Simulation summary

At the HSE06 (relaxed in HSE06) level, oxygen interstitial defect in amorphous In-Ga-Zn oxide of metal composition In:Ga:Zn = 1:4:1 (incorporated as peroxide when the defect charge is 0, one O forming bonds of 2.19 and 2.19 Å to In, the other of 1.87 Å to Ga and 2.27 Å to In, Fermi level at the CB minimum, chemical potential set by ½O$_{2}$) (remark: a learned potential made the glass; not checked against measurements, and a related check on crystals missed; one site in one model; includes a lasting rearrangement of the glass; a lower form of another sort isn't counted) shows a charged-state formation energy (q = -1) of -0.60 eV.
According to DD-PBE0, fluorine interstitial defect in amorphous In-Ga-Zn oxide of metal composition In:Ga:Zn = 1:3:2 (site occupied as fluoride at defect charge -1, F bound 1.96 Å from Zn and 1.98 Å from Ga, electron chemical potential at the CBM, ½F$_{2}$ reference state) (remark: a learned potential made the glass; not checked against measurements; one site in one model) has a charged-state formation energy (q = -1) of -3.98 eV.